Computed values

With PBE+D3(BJ), we obtain for a substitutional Cl impurity at the S site (Cl_S) (site 1 of 4) in Mo3ReS8 [Pmm2] (6.25% Cl substitution) a density of states N(E) averaged over approximately E_F ± 0.4 eV of 0.373 states/eV per atom. With PBEsol, we obtain for TiVO4 [Cmmm] a formation energy per atom of -2.77 eV per atom. With PBE, we obtain for the (110) surface of half-Heusler ZrPtSn (film thickness 9.1 Å) a computed band gap of 0.00 eV. With r2SCAN, we obtain for the (11-20) surface of In2PAs [R3m] (10.6 Å film) an electron affinity χ of 4.03 eV. With MACE-MPA-0 (machine-learned potential), we obtain for NbSi3C4 [P3m1] a second-order elastic constant C44 of 71.80 GPa. With r2SCAN, we obtain for the (100) surface of RuCoNiSi6 [Imm2] (7.6 Å film) a WF of 4.94 eV. With PBE, we obtain for the (0001) surface of EuCd2As2 [P-3m1] (21.8 Å film) a mean nearest-neighbour (NN) spacing of 2.806 Å, a film thickness (nucleus to nucleus) of 19.38 Å and a separation of the closest pair of atoms of 2.668 Å. With r2SCAN+D3(BJ), we obtain for a sheet of Hf3S2Se2Te2 [C2/m] (1 layer) a formation energy per atom of -1.38 eV per atom. Calculations on a neutral Mn monovacancy (V_Mn) in ilmenite-type manganese metastannate [R-3] (40-atom supercell) with r2SCAN yield an average outward movement of the atoms coordinating the defect site of 0.146 Å and a displacement d_max of the most displaced host atom of 0.224 Å. With r2SCAN, we obtain for TiMoN [I41md] a formation energy per atom of -0.93 eV per atom. With r2SCAN, we obtain for the (11-20) surface of TiP-type HfAs [P63/mmc] (film thickness 7.5 Å) a WF of 4.11 eV. Calculations on TiSiC2 [P3m1] with MACE-MPA-0+D3(BJ) (machine-learned potential) yield a formation energy per atom of -0.13 eV per atom.